Simulation summary

GGA-PBEsol gives NaZn₄As₃ (R3̄m, rhombohedral) (+1.6% uniaxial deformation along [112̄0], cell otherwise fixed) a density of states within about 0.2 eV of the Fermi level of 0.059 states/eV per atom, an energy relative to the unstrained cell of 1.384 meV/atom and a uniaxial stress, positive in tension of 1.638 GPa.
GGA-PBEsol predicts that LuFeSi (P4/nmm, tetragonal) has a density of states within about 0.2 eV of the Fermi level of 0.857 states/eV per atom, a shear modulus (Hill average) of 66.54 GPa, a Young's modulus (Hill average) of 167.9 GPa, an elastic constant C11 of 220.8 GPa, an elastic constant C12 of 62.62 GPa and an elastic constant C13 of 82.32 GPa.
AM05 gives Co₃NiAl₂ (Cm, monoclinic) a density of states within about 0.2 eV of the Fermi level of 1.145 states/eV per atom, a spin polarisation near the Fermi level of -33.97 % and a largest spin moment on one atom of 0.923 μB.
GGA-PBEsol predicts that UCo₂Ni₂Sn (Imm2, orthorhombic) (biaxially strained by +3.6% in the (100) plane, cell otherwise fixed) (remark: doubtful: the average over energy may be far from the value at the Fermi level itself, and can even change the other way) has a density of states within about 0.2 eV of the Fermi level of 1.134 states/eV per atom.
BLYP predicts that Fe₅Zn (Cmmm, orthorhombic) has a density of states within about 0.2 eV of the Fermi level of 0.859 states/eV per atom, a spin polarisation near the Fermi level of -10.01 % and a largest spin moment on one atom of 2.250 μB.
BEEF-vdW gives Au₄InSb₃ (Cmmm, orthorhombic) ((010) plane strained biaxially by +1.5%) a density of states within about 0.2 eV of the Fermi level of 0.497 states/eV per atom, an energy relative to the unstrained cell of 4.136 meV/atom and a mean in-plane stress, positive in tension of 1.790 GPa.
v2-sregTM gives Ti₃S₄Te₂ (P3m1, trigonal) a density of states within about 0.2 eV of the Fermi level of 0.388 states/eV per atom.
GGA-PBEsol gives Mg₄Rh₂PtAu (R3̄m, rhombohedral) a density of states within about 0.2 eV of the Fermi level of 0.178 states/eV per atom.
r²SCAN gives Mo2Al3 (I4/mmm) (at 1.5 GPa) a density of states within about 0.2 eV of the Fermi level of 0.472 states/eV per atom.
HISS+SOC predicts that TaCo2Al5 (I4/mmm) has a density of states within about 0.2 eV of the Fermi level of 0.102 states/eV per atom, a shear modulus (Hill average) of 130.9 GPa, a Young's modulus (Hill average) of 312.0 GPa, an elastic constant C11 of 344.3 GPa, an elastic constant C12 of 87.48 GPa and an elastic constant C13 of 89.25 GPa.
r²SCAN gives TaMo₃ (Immm, orthorhombic) (+2% uniaxial deformation along [001], cell otherwise fixed) a density of states within about 0.2 eV of the Fermi level of 0.451 states/eV per atom, a mean Fermi velocity of 7.518 10⁵ m/s, an energy relative to the unstrained cell of 7.632 meV/atom and a uniaxial stress, positive in tension of 7.566 GPa.
r²SCAN predicts that Zr₂Ta₂NbCo (C2/m, monoclinic) (+2% strain applied along the [001] axis) has a density of states within about 0.2 eV of the Fermi level of 0.657 states/eV per atom, an energy relative to the unstrained cell of 3.942 meV/atom and a uniaxial stress, positive in tension of 3.343 GPa.
GGA-PBEsol predicts that Y₅CoLi₄ (P4/mmm, tetragonal) has a density of states within about 0.2 eV of the Fermi level of 1.125 states/eV per atom, a spin polarisation near the Fermi level of -2.84 % and a largest spin moment on one atom of 0.907 μB.
LDA gives Hf₃Ir₂PdZnIn₂ (Amm2, orthorhombic) a density of states within about 0.2 eV of the Fermi level of 0.580 states/eV per atom.
r²SCAN+rVV10 gives Ni₂AuAgPb₄ (P2/m, monoclinic) (lattice parameters set to Ni₂AuAgSn₄ values) a density of states within about 0.2 eV of the Fermi level of 0.435 states/eV per atom.
rSCAN predicts that yttrium orthoferrite (R3̄c, rhombohedral) has a density of states within about 0.2 eV of the Fermi level of 0.148 states/eV per atom, a spin polarisation near the Fermi level of -13.36 % and a largest spin moment on one atom of 4.140 μB.
HLE17 predicts that copper germanium telluride (Imm2, orthorhombic) has a density of states within about 0.2 eV of the Fermi level of 0.152 states/eV per atom.
HSE predicts that NbAl₆ (C2/m, monoclinic) (-1.6% strain applied along the [001] axis) has a density of states within about 0.2 eV of the Fermi level of 0.334 states/eV per atom, an energy relative to the unstrained cell of 2.370 meV/atom and a uniaxial stress, positive in tension of -2.715 GPa.
GGA-PBEsol predicts that HfCuSiAs (P4/nmm, tetragonal) has a density of states within about 0.2 eV of the Fermi level of 0.177 states/eV per atom.
r²SCAN gives CoNiFe₆ (Cmmm, orthorhombic) (under +4.5% shear between [010] and [100]) a density of states within about 0.2 eV of the Fermi level of 0.585 states/eV per atom, a spin polarisation near the Fermi level of -55.87 %, a largest spin moment on one atom of 2.858 μB, an energy relative to the unstrained cell of 8.921 meV/atom and a shear stress of 5.579 GPa.
r²SCAN predicts that WMoCo (P3m1) has a density of states within about 0.2 eV of the Fermi level of 0.695 states/eV per atom, a mean Fermi velocity of 4.915 10⁵ m/s, a spin polarisation near the Fermi level of 2.95 % and a largest spin moment on one atom of 1.671 μB.
HISS+SOC gives LaAu2Li2 (I4/mmm) a density of states within about 0.2 eV of the Fermi level of 0.387 states/eV per atom.
r²SCAN+D3(BJ) predicts that TiSnPtTe₆ (R3, rhombohedral) has a density of states within about 0.2 eV of the Fermi level of 0.556 states/eV per atom.
r²SCAN gives Fe₄Ni (I4/m, tetragonal) (remark: doubtful: the average over energy may be far from the value at the Fermi level itself, and can even change the other way) a density of states within about 0.2 eV of the Fermi level of 0.604 states/eV per atom.